First-principles data

Pd5AuAl6 (space group #10), neutral vacancy on the Pd sublattice (site 2 of 3), 24-atom cell, chemical potentials of the pure elements by SCAN (remark: doubtful: it includes the strain energy of another functional's geometry) -> E_form 2.1 eV
Mg2LaAs2 (space group P-3m1) by DFT-HSE06 -> density of states within about 0.2 eV of the Fermi energy 0.299 states/eV per atom